Crystal, System, Functional, Remark, Energy of the transition state relative to the neutral dangling bond alone and HF in the gas [eV], Energy of the final state relative to the neutral dangling bond alone and HF in the gas [eV]
•Si≡Si_2O defect in the near-interface region of HfO2/SiO2 on (001)-oriented Si (structural model 2), "0.5 Å into the Si from interface 1, the upper (001) face of Si against SiO2, total charge 0, reaction: Si• + HF → Si-F + H", r2SCAN+rVV10, "one path at one site in one model; the released atom ends up bonded, not free; not checked against measurements", 0.46, -2.53